{"compound": "Ge₂Sb₂Te₂Se₃", "space_group": "P3m1", "method": "vdW-DF3-opt2", "net spin moment [μB per atom]": 0.00}
{"compound": "Al3B2", "space_group": "Cmmm", "method": "DFT (r2SCAN)", "net spin moment [μB per atom]": 0.00}
{"compound": "Pb₃S", "space_group": "Pbcm", "method": "r2SCAN+rVV10", "net spin moment [μB per atom]": 0.00}
{"compound": "Sr3Tc2O7", "space_group": "I4/mmm", "method": "hybrid DFT (HSE06)", "net spin moment [μB per atom]": 0.00}